When tetragonal LaPtIn3 (space group I4mm) (+2% equibiaxial strain in (001)) is calculated with optB88-vdW, the volume is 25.7 Å³ per atom.
When YLuCo2 (space group Pm) is calculated with MS-B86bl, the density of states within about 0.4 eV of the Fermi level is 1.082 states/eV per atom.
When rhombohedral As4Se3 (space group R-3m) (-0.75% uniaxial deformation along [1-100]) is calculated with rev-vdW-DF2, the volume is 22.7 Å³ per atom.
When beta-Ti3Au (space group Pm-3n) is calculated with MS2 (remark: doubtful: it includes the strain energy of another functional's geometry), the formation energy is -0.40 eV per atom.
When Ti2PdFeZn2In2 (space group P-4m2) is calculated with PET-OMat-S (machine-learned potential), the elastic constant C44 is 58.87 GPa, the Poisson's ratio (Hill average) is 0.379, the longitudinal speed of sound in a polycrystal is 4.401 km/s, the transverse speed of sound in a polycrystal is 1.945 km/s and the elastic Debye temperature is 258.7 K.
When Cs2O (anti-CdCl2 type, R-3m) is measured, the density is 4.6 g/cm³ (powder, directly observed, not X-ray density). We ran r2SCAN+rVV10 on Cs2O (space group P-3m1) and found that its lattice constant a is 4.127 Å, its lattice constant c is 6.662 Å, its density is 4.762 g/cm³ and its mean distance to the nearest neighbour is 2.833 Å.
We ran DFT-PBEsol on rhombohedral Al5PSb4 (space group R3m) and found that its elastic constant C33 is 113.5 GPa, its elastic constant C44 is 27.04 GPa, its Poisson's ratio (Hill average) is 0.274, its Vickers hardness (empirical estimate) is 4.631 GPa, its longitudinal speed of sound in a polycrystal is 4.983 km/s and its transverse speed of sound in a polycrystal is 2.779 km/s.
We ran DFT-HSE06 on Cd3ZnSe4 (space group P-43m) (at 10 GPa) and found that its computed smallest direct gap is 2.070 eV.
When monoclinic NaC2O2 (space group C2/m) is calculated with DD-RSH-CAM, the computed smallest direct gap is 6.125 eV.
When trigonal Ta2Zr4C3 (space group P3m1) is calculated with vdW-DF3-opt1, the density of states within about 0.2 eV of the Fermi level is 0.978 states/eV per atom.
We ran HISS on trigonal AgZrSe2 (space group P-3m1) and found that its computed band gap is 0.00 eV.
We ran DFT-HSE06 on Ti3InB (space group Pm-3m) and found that its density of states within about 0.2 eV of the Fermi level is 0.483 states/eV per atom, its shear modulus (Hill average) is 109.2 GPa, its Young's modulus (Hill average) is 260.3 GPa, its elastic constant C11 is 328.3 GPa, its elastic constant C12 is 47.08 GPa and its elastic constant C44 is 92.10 GPa.
We ran SOGGA on SrYPt2Ga2 (space group P-3m1) and found that its volume is 21.2 Å³ per atom.
When TaNb2Te6H3 (space group Cm) is calculated with DFT (LDA), the computed smallest direct gap is 0.978 eV.
We ran DFT-PBEsol on tetragonal Nb2Al (space group I4/mmm) (remark: without LO-TO splitting) and found that its highest zone-center phonon frequency is 310 cm⁻¹.
When VIn3O4Cl4 (space group Fmm2) is calculated with r2SCAN+D3(BJ)-ATM, the formation energy is -1.82 eV per atom.
We ran SevenNet-0 (machine-learned potential) on triclinic ZnGaAlS3O (space group P1) and found that its transverse speed of sound in a polycrystal is 2.777 km/s and its elastic Debye temperature is 342.7 K.
We ran DFT-r2SCAN on tetragonal W2IrPt (space group P4/mmm) and found that its computed band gap is 0.00 eV.
When trigonal SrZnCdF6 (space group P312) (+1% equibiaxial strain in (0001)) is calculated with DFT-PBEsol, the energy relative to the unstrained cell is 0.757 meV/atom and the mean in-plane stress, positive in tension is 0.796 GPa.
We ran PET-OMat-S (machine-learned potential) on rhombohedral YAgSeTe (space group R-3m) and found that its lowest optical phonon at the zone centre (negative if imaginary) is 39.30 cm⁻¹.
We ran DFT-PBEsol on cubic Ba2AlTaO6 (space group Fm-3m) and found that its formation energy is -3.12 eV per atom.
We ran PET-OMat-S (machine-learned potential) on NaCl-type SnSe (-1.5% uniaxial deformation along [111]) and found that its energy relative to the unstrained cell is 0.622 meV/atom and its uniaxial stress, positive in tension is -0.471 GPa.
When rhombohedral TiV2MoO6 (space group R3) (+2.4% equibiaxial strain in (11-20)) is calculated with DFT-r2SCAN (remark: doubtful), the net magnetic moment is 0.20 μB per atom.
When cubic Cu3AsTe4 (space group P-43m) (under 0.5 GPa pressure) is calculated with SevenNet-0 (machine-learned potential) (remark: without LO-TO splitting), the highest zone-center phonon frequency is 174 cm⁻¹.